First-principles data

amorphous Ga-Zn-O with Ga:Zn = 1:2, Zn atom (bonded to 4 O; 2.71 Å from the defect) at an O vacancy holding one H (charge -1; as H on metal; the missing O was bonded to 2 Ga and 1 Zn; nearest metals Zn at 1.8 Å, Ga at 1.9 Å, Ga at 2.1 Å, Zn at 2.7 Å and Ga at 3.4 Å) / DFT (r2SCAN) (remark: such values missed their lab check; a learned potential made the glass; metals trap two of the electrons, and in HSE06 such forms are almost never as stable as charge +1) / quadrupole coupling C_Q of ⁶⁷Zn: -17.4 MHz / field-gradient asymmetry η: 0.87
amorphous In-Zn-O with In:Zn = 1:2, Zn atom (bonded to 4 O; 2.90 Å from the defect) at an O vacancy (charge +2; the missing O was bonded to 1 In and 3 Zn; nearest metals Zn at 1.9 Å, Zn at 2.3 Å, In at 2.3 Å, Zn at 2.6 Å and Zn at 2.9 Å) / LAK on r²SCAN geometries (remark: such values missed their lab check; a learned potential made the glass) / quadrupole coupling C_Q of ⁶⁷Zn: 12.8 MHz
amorphous Ga-Zn-O with Ga:Zn = 1:5, Zn atom (bonded to 3 O; to 4 O without the defect; 2.75 Å from the defect) at an O vacancy (charge 0; the missing O was bonded to 1 Ga and 3 Zn; nearest metals Ga at 1.6 Å, Zn at 1.7 Å, Zn at 2.6 Å, Zn at 2.8 Å and Ga at 3.2 Å) / HSE06 on r²SCAN geometries (remark: such values missed their lab check; a learned potential made the glass) / quadrupole coupling C_Q of ⁶⁷Zn: 59.6 MHz
amorphous In-Zn-O with In:Zn = 1:5, Zn atom (bonded to 4 O at 1.90 to 2.10 Å), defect-free, quenched sample 3 / LAK on r²SCAN geometries (remark: such values missed their lab check; a learned potential made the glass) / quadrupole coupling C_Q of ⁶⁷Zn: 20.5 MHz
amorphous Ga-Zn-O with Ga:Zn = 1:1, Zn atom (bonded to 4 O; 3.71 Å from the defect) at an O vacancy with one H 2.2 Å away (charge -1; as H on metal; the missing O was bonded to 1 Ga and 3 Zn; the metals nearest to the vacant site are Zn at 1.5 Å, Zn at 1.9 Å, Zn at 2.1 Å, Ga at 2.3 Å and Ga at 3.4 Å) / LAK on r²SCAN geometries (remark: such values missed their lab check; a learned potential made the glass; the structure isn't a minimum in HSE06; metals trap two of the electrons; the sign means little, as η is near 1) / quadrupole coupling C_Q of ⁶⁷Zn: 13.7 MHz
amorphous In-Zn-O with In:Zn = 1:3, Zn atom (bonded to 4 O; 3.69 Å from the defect) at an O vacancy holding one H (charge +1; as H on metal; the missing O was bonded to 4 Zn; nearest metals Zn at 1.9 Å, Zn at 2.0 Å, Zn at 2.0 Å, Zn at 3.0 Å and Zn at 3.5 Å) / LAK on r²SCAN geometries (remark: such values missed their lab check; a learned potential made the glass; the sign means little, as η is near 1) / quadrupole coupling C_Q of ⁶⁷Zn: 27.5 MHz
amorphous In-Ga-Zn oxide (In:Ga:Zn = 1:3:6), Zn atom (bonded to 4 O; 3.39 Å from the defect) at an O vacancy with one H 2.9 Å away (charge -1; as H on metal; the missing O was bonded to 1 Ga and 3 Zn; the metals nearest to the vacant site are Zn at 1.7 Å, Ga at 1.7 Å, Zn at 1.7 Å, Zn at 2.6 Å and Zn at 2.9 Å) / DFT (r2SCAN) (remark: such values missed their lab check; a learned potential made the glass; metals trap two of the electrons, and in HSE06 such forms are almost never as stable as charge +1) / quadrupole coupling C_Q of ⁶⁷Zn: 15.8 MHz / field-gradient asymmetry η: 0.71